the reaction P2* → 2 P* on Mo(321) was studied in r2SCAN+rVV10//rev-vdW-DF2 (remark: the same calculation in rev-vdW-DF2 missed its lab check; no saddle, as the path falls straight to the products), where its energy barrier of the proposed pathway from the adsorbed reactant equals 0.16 eV.